Computed values

With r2SCAN, we obtain for tetragonal Sc₂Mo intermetallic in P4/nmm (remark: the magnetic order is undecided) a net magnetization of 0.21 μB per atom. With r2SCAN, we obtain for hexagonal GdCo₄B (gadolinium cobalt boride) in P6/mmm a net magnetization of 0.42 μB per atom. As measured, GdCo4B (P6/mmm) has a saturation moment per atom of 0.542 μB. Calculations on orthorhombic Th₂Se₅ (thorium selenide) in Pbcn with r²SCAN+rVV10 yield a net magnetization of 0.00 μB per atom. Calculations on Sc4Sb3Te in P63/mmc with r²SCAN+rVV10 yield a net magnetization of 0.00 μB per atom. With r²SCAN+rVV10, we obtain for Ba2La2Se5 in Cmce a net magnetization of 0.00 μB per atom. With PBEsol, we obtain for tetragonal Y₃SiN in P4/mbm a net magnetization of 0.09 μB per atom. With r2SCAN, we obtain for famatinite Cu3SbS4 in I-42m a net magnetization of 0.00 μB per atom. With HSE06+D3, we obtain for rhombohedral Sn₅Te₄S in R3m a net magnetization of 0.00 μB per atom. Calculations on epsilon-cobalt monosilicide with r²SCAN+rVV10 yield a net magnetization of 0.00 μB per atom. With r2SCAN, we obtain for L12 Zr₃Al a net magnetization of 0.00 μB per atom. Calculations on Ba3SrNb2O9 in P-3m1 with r2SCAN yield a net magnetization of 0.00 μB per atom. With r2SCAN, we obtain for monoclinic Ba₇Pd₅ intermetallic in C2/m a net magnetization of 0.00 μB per atom.